First-principles data

detailed balance with unit sticking on optB88-vdW//rev-vdW-DF2 predicts that SiH2(CH3)2 adsorbed on Mo(110) (remark: the same calculation in rev-vdW-DF2 missed its lab check on binding energies; some starts fell apart, so it may be short-lived) has a common logarithm of the desorption rate coefficient k_des in s⁻¹ at 200 °C of -4.3, a common logarithm of the desorption rate coefficient k_des in s⁻¹ at 300 °C of -0.7 and a common logarithm of the desorption rate coefficient k_des in s⁻¹ at 400 °C of 1.9.